First-principles data

Formula; Functional; Remark; E_elec(products) − E_elec(reactants) [eV]; ΔG at 200 °C with each gas at 1 bar [eV]; ΔG at 300 °C with each gas at 1 bar [eV]; ΔG at 400 °C with each gas at 1 bar [eV]
W(C6H6)2 (g) + 12 HCOOH (g) = W (s) + 24 CO (g) + 18 H2 (g); r2SCAN+rVV10//rev-vdW-DF2; this method missed its lab check, putting depositions too far uphill; 29.53; 5.31; 1.25; -2.84
the reaction MoF5(g) + 5/4 N2H4(g) → MoN(s) + 3/4 N2(g) + 5 HF(g); r2SCAN+rVV10//rev-vdW-DF2; this method missed its lab check, putting depositions too far uphill; -0.40; -2.69; -3.11; -3.53
reaction 2 NiCp(NO)(g) + 3 AlI3(g) + 21/2 H2(g) → Ni2Al3(s) + 2 CpH(g) + 2 NH3(g) + 2 H2O(g) + 9 HI(g); RPBE//rev-vdW-DF2; this method missed its lab check, putting depositions too far uphill; -1.14; -0.50; -0.54; -0.56
reaction Pt(MeCp)(CH3)3(g) + 13 O2(g) → Pt(s) + 9 CO2(g) + 8 H2O(g); rev-vdW-DF2; this method missed its lab check, putting depositions too far uphill; -54.99; -56.16; -56.48; -56.80